Computed values

compound; system; method; remark; ΔE_ads per HCl vs. the bare slab (exothermic if negative) [eV]
unsupported 8-cation-layer ZrO2 (112) slab cleaved from the tetragonal P42/nmc phase; indexed on a 3.6 × 3.6 × 5.2 Å cell, with 3 HCl taken up on each face per 37 Å² cell; r2SCAN+rVV10; "not checked against measurements; the bare film is only metastable; it may have no barrier to the lower form; only metastable"; -1.781
unsupported 8-cation-layer (101) slab cleaved from ferroelectric o-Hf0.5Zr0.5O2 (Pca21); polar axis c, Hf and Zr in alternate planes, with 1 HCl taken up on each face per 37 Å² cell; one-shot HSE06 on r2SCAN+rVV10 orbitals and geometries; "not checked against measurements; includes the effect of the field from its faces' net charge; the bare film is only metastable; it may have no barrier to the lower form; only metastable"; -2.616
unsupported 6-cation-layer (010) slab cleaved from ferroelectric o-HfO2 (Pca21); polar axis c, with 2 HCl taken up on each face per 26 Å² cell; one-shot HSE06 on r2SCAN+rVV10 orbitals and geometries; "not checked against measurements; the bare film is only metastable"; -1.699